crystal & symmetry & method & net magnetization [Bohr magnetons per atom] & measured \\
\hline
PtBr4 & Fdd2 & HSE06+D3 & 0.00 & - \\
Lu$_4$Ir$_9$Ge$_4$ & #139 & GGA-PBE & 0.00 & - \\
Rb$_4$KAu$_5$ & #87 & GGA-PBE & 0.00 & - \\
Cs$_2$TlScF$_6$ & #14 & r²SCAN & 0.00 & - \\
AuTe2Br & No. 63 & r2SCAN+D4 & 0.00 & - \\
Zr$_2$OsTe$_2$ & #164 & r2SCAN+rVV10 & 0.00 & - \\
NiMn2O4 & Imma & GGA-PBE & 0.00 & NiMn2O4 (phase not stated): saturation moment per atom = 0.05 μB (4.2 K, cation distribution parameter y = 0.74) \\
MnO(OH) & #8 & r²SCAN & 0.00 & - \\
NiAl$_2$CrO$_6$ & #1 & r2SCAN+U & 0.00 & - \\
TlYSn$_2$S$_4$ & #160 & r²SCAN & 0.00 & - \\
K$_2$RuTaO$_6$ & #194 & r²SCAN & 0.00 & - \\
Li$_2$BeS$_2$ & #115 & GGA-PBE & 0.00 & - \\
CsZnGaS$_3$ & #17 & r²SCAN & 0.00 & - \\
LiNbO2 & P63/mmc & r²SCAN & 0.00 & - \\
RbClF$_4$ & #123 & r2SCAN+rVV10 & 0.00 & - \\
MnFe$_2$TeSe$_3$ & #1 & r²SCAN & 0.71 & - \\
BeCO$_3$ & #20 & r²SCAN & 0.00 & - \\
PdCs2I4 & No. 139 & r2SCAN+rVV10 & 0.00 & - \\
GeSi$_2$O$_6$ & #122 & r²SCAN & 0.00 & - \\
Gd2OS2 & P21/c & r2SCAN+rVV10 & 0.00 & - \\
IrTeBr & #164 & r2SCAN+D4 & 0.00 & - \\
Ti$_2$VMnAs$_2$ & #115 & r²SCAN & 0.00 & - \\
VSe$_2$ & #164 & GGA-PBE & 0.00 & - \\
K$_2$PdS$_6$ & #84 & r2SCAN+rVV10 & 0.00 & - \\